We ran Boltzmann equation in r2SCAN+U on NiMnP2O7 (C2) and found that its share of the lattice thermal conductivity that is tunnelling between modes at 300 K by the Boltzmann equation in r2SCAN+U is 21.43 % and its mean width of the phonons, as a share of their frequency, at 300 K by the Boltzmann equation in r2SCAN+U is 6.01 %.